Simulation summary

Formula & Space group & Functional & Calculated VBM–CBM gap [eV] & experimental value \\
\hline
Sr2HfSnO6 & P21/m & DD-r2SCANH with spin-orbit coupling & 6.58 & - \\
SrZnAsP & No. 11 & r2SCAN+rVV10 & 0.00 & - \\
Bi2SnS4 & No. 166 & HSE06 & 1.03 & Bi2SnS4 (hexagonal): band gap 0.54 eV \\
Sb3AsO6 & No. 2 & r2SCAN+rVV10 & 2.69 & - \\
KCu3Te2 & No. 12 & r2SCAN & 0.66 & - \\
Rb2P2S6 & Immm & HSE06 & 2.74 & - \\
InCrBr3 & No. 15 & HSE06 & 2.74 & - \\
Li4SrP2 & R-3m & HSE06 & 1.65 & - \\
Ti6CuAl & No. 200 & r2SCAN & 0.00 & - \\
matlockite-type SrClF & P4/nmm & GW (G0W0@r2SCAN) & 9.29 & - \\
NH4CdCl3 & No. 62 & HSE06 & 5.10 & - \\
Na9NS3 & No. 221 & r2SCAN & 1.03 & - \\
BeCN2 & No. 7 & DD-r2SCANH & 3.92 & - \\
CsBr2F & No. 99 & HSE06 & 3.08 & - \\
SrCaNF & No. 216 & HSE06 & 2.63 & - \\
Zr2Al3 & No. 43 & r2SCAN & 0.00 & - \\